Computed values

We ran r2SCAN with HSE06's shift on amorphous Si60N21H19 at 2.172 g/cm³ (remark: a learned potential made the glass; this method failed a lab check: refractive index) and found that its real part of the refractive index at 633 nm is 3.239.